DFT results

* ZnMg2As2 (P21/m): a fit to the RPA's screening (on r2SCAN's bands) screening parameter μ 1.19 Å⁻¹
* Ca3LaC2N4F5 (Cm): a fit to the RPA's screening (on r2SCAN's bands) screening parameter μ 1.41 Å⁻¹
* γ-diindium triselenide: a fit to the RPA's screening (on r2SCAN's bands) screening parameter μ 1.17 Å⁻¹
* Cd2HgSe2S (Cmc21): a fit to the RPA's screening (on r2SCAN's bands) screening parameter μ 1.18 Å⁻¹
* ErLiS2 (R-3m): a fit to the RPA's screening (on r2SCAN's bands) screening parameter μ 1.27 Å⁻¹